We ran DFT (PBEsol) on the (001) surface of NaH (Fm-3m) (7.2 Å film) and found that its surface energy is 0.23 J m⁻².

When a (010)-oriented surface of Ga-I (3.9 Å film) is calculated with DFT (PBE), the surface energy is 0.57 J m⁻². Experiment gives Ga (Cmce) a mean surface energy of 0.767 J/m² (283 to 293 K).